Computed values

formula  space group  case  theory  remark  result
one Mo atom on free-standing monolayer h-BN with a divacancy  -  where it lands, in a periodic sheet of 70 atoms  HSE06+rVV10 on r2SCAN+rVV10 geometries  -  HOMO level, with the atom-side vacuum level as zero -5.04 eV; LUMO energy relative to the vacuum level on the atom's side -2.66 eV
adsorbed CHF3 on a bare monoclinic ZrO2 (-111) surface  -  undissociated, 0.75 molecules/nm²  RPBE-D3//r2SCAN+rVV10  not checked against measurements  adsorption energy, defined as E(adsorbate/surface) − E(surface) − E(free adsorbate) -0.39 eV
corundum (Al2O3)  -  substitutional copper impurity at the aluminum site, charge +1, spin 1/2, about C1 symmetry, nucleus: O with 3 Al at 1.87 to 1.99 Å and 1 Cu at 1.92 Å, 1.92 Å from the atom with the most spin  r2SCAN on HSE06 geometries  in a test radical the isotropic part was over 25% off the all-electron value  ¹⁷O isotropic hyperfine coupling constant -38.7 MHz; oxygen-17 anisotropic hyperfine constant b, defined by A∥ = a + 2b -18.8 MHz
zirconium at the coincidence-lattice interface of copper (111) with the tantalum-terminated (0001) face of WC-type TaN  -  1 solute per 0.66 nm², 4:3 surface unit cell match, twist angle 30°, TaN strain -0.6% and -0.6%  RPBE  the same calculation in r2SCAN missed its lab check; an idealized interface, with no sites tried inside the TaN; the conductor would break within itself first  Rice-Wang change in cleavage work per impurity atom (negative when embrittling), impurity left on the Cu side of the cleaved interface 0.38 eV
reaction Ta((CH3)3CN)(N(CH3)2)3* → Ta(CH3C(CH2)(CH3)N)(N(CH3)2)3* + H* on Al-terminated Al3Ta(110)  -  -  harmonic transition-state theory on rev-vdW-DF2  this method missed its lab check on barriers  log₁₀ of the forward rate constant kf (s⁻¹) at 200 °C 0.0; log₁₀ of the forward rate constant kf (s⁻¹) at 300 °C 2.2; log₁₀ of the forward rate constant kf (s⁻¹) at 400 °C 3.8; log10 of the reverse rate constant in s⁻¹ at 300 °C, per site at unit coverages 2.7; log₁₀ of the surface reaction probability per collision from the gas phase at 300 °C 0.0
V_O in the a-SiO2/Mo(110) stack (two Mo(110) electrodes, O excess of 1.8 nm⁻²)  -  within the amorphous SiO2 layer, d = 3.6 Å from the electrode's outermost plane, interface 1, 2 Si neighbours, 8.9×10¹³ cm^-2  DFT-HSE06  one site in one model  electrons donated by the defect to the electrode (Bader) 0.04; shortest Si-Si distance across the vacancy 2.60 Å
Si  -  complex formed by the oxygen interstitial and substitutional carbon, charge-state-specific ground-state geometry  DFT-r2SCAN  -  defect relaxation volume for q = 0 -13.8 Å3; minimum dE_f/dε over defect orientations for biaxial tensile strain in the (001) plane, charge state 0 92 meV/%; upper bound over defect orientations of the formation energy change per unit tensile biaxial strain in the (001) plane, defect charge 0 112 meV/%; dE_f/dε for uniaxial stress ∥ [110] (ε > 0 in tension, q = 0, min. over orientations) -6 meV/%; maximum ∂E_form/∂ε over orientations, uniaxial tension along [110] with lateral relaxation, charge state 0 103 meV/%
non-crystalline InGaZnO4 formed by cooling at 270 kelvin per picosecond  -  O atom (neighbours Zn at 1.95 Å (which has 4 O), Zn at 1.97 Å (4 O), In at 2.21 Å (4 O), In at 2.49 Å (5 O); 3.15 Å from the defect) at an O vacancy (charge +1; the missing O was bonded to 1 In and 2 Zn; nearest metals Zn at 1.7 Å, In at 1.9 Å, Zn at 2.3 Å, In at 3.3 Å and Zn at 3.3 Å)  HSE06 on r2SCAN geometries  not checked against measurements; a learned potential made the glass; it may ionize in a larger cell; this form is never the stable one in HSE06  ¹⁷O isotropic hyperfine coupling constant -83.0 MHz; smallest-magnitude principal value of the ¹⁷O hyperfine tensor -67.0 MHz; principal ¹⁷O hyperfine coupling constant of intermediate magnitude -67.0 MHz; ¹⁷O hyperfine tensor eigenvalue of greatest magnitude -116 MHz
amorphous Si3N4 with 4.3 NH2 and 4.3 NH per 100 Å² of surface  -  H2 adsorbed on a full inhibitor layer of acetylacetone (enol) (bound by Hacac + NH2* → C5H7O2* + NH3; 3.4 per nm²), simulation cell cross-section 1.16 nm²  transition-state theory on HSE06-D3(BJ)//r2SCAN+rVV10  r2SCAN+rVV10 missed its lab check on layers' densities and losses; one patch of a glass that a learned potential made; the slab has a lower form  log10 of the molecular desorption rate constant in s⁻¹ at 150 °C 12.8; log10 of the molecular desorption rate constant in s⁻¹ at 250 °C 12.8; log10 of the molecular desorption rate constant in s⁻¹ at 350 °C 12.8; log10 of the molecular desorption rate constant in s⁻¹ at 450 °C 12.8
intermetallic SrIn3  P6_3/mmc  r2SCAN-optimized geometry  HSE06 + Boltzmann transport with a constant mean free path  the same calculation in r2SCAN missed its lab check  single-band carrier concentration at 295 K from the absolute value of the mean RH 1.61 ×10²² cm⁻³; μ_Hall/ℓ (T = 295 K, MFP ℓ in nm) 2.84 cm²/(V s)
the gas-phase dissociation Ir(iPr-amd)(CO)2⁺ → Ir(CO)2⁺ + iPr-amd  -  iPr-amd: N,N'-diisopropylacetamidinato  ωB97M-V//ωB97X-D3(BJ)  not checked against measurements; a ground state's spin is unsure  energy of dissociation at 0 K 5.71 eV
planar-constrained hexagonal h-AlN with 16.7% of the cations replaced by Ca and 16.7% by Hf  -  fully relaxed, single Al32Ca8Hf8N48 SQS  r2SCAN+rVV10  not checked against measurements  energy difference from the wurtzite phase, E − E_wurtzite 157.9 meV per formula unit
amorphous SiO2 with a surface Si-CH3 density of 4.1 nm⁻²  -  etch step (*O)3Si(CH3) + HF(g) → (*O)2SiF(CH3) + *OH (HF breaking the Si-O back bond), initial d(Si-O) = 1.62, 1.64, 1.67 Å and d(Si-C) = 1.85 Å at the reacting Si, 1.62 Å bond broken, cell area 1.45 nm²  RPBE//r2SCAN+rVV10  not checked against measurements; may include the release of crowding strain; one patch of a glass that a learned potential made; one site of one small amorphous model  product energy minus the sum of the isolated reactant energies -0.03 eV
amorphous InGaZnO_x (In/Ga/Zn molar ratio 1/2/1)  -  O atom (bonded to 2 In, 1 Ga and 1 Zn; 3.00 Å from the defect) at an O vacancy holding two H (charge 0; as two H on metals; the missing O was bonded to 1 Ga and 3 Zn; nearest metals Zn at 1.7 Å, Zn at 1.9 Å, Zn at 1.9 Å, Ga at 2.4 Å and In at 3.5 Å)  HSE06 on r2SCAN geometries  such values missed their lab check; a learned potential made the glass; includes a lasting rearrangement of the glass  ¹⁷O NMR quadrupolar coupling parameter C_Q 2.89 MHz
an isolated pair of neutral Si and Sb atoms  -  lowest electronic state found  scalar-relativistic r2SCAN  the basis may hold a barely bound electron too tightly  HOMO energy at 0.4 Å -0.89 eV
4H-SiC  P63mc  interstitial N next to interstitial O, 4H polytype, charge -1, Cs symmetry, local vibrational mode: the 5th highest of 5, in a phonon gap  DFT-r2SCAN  -  fractional contribution of the defect's oxygen atom to the kinetic energy of the mode 0.06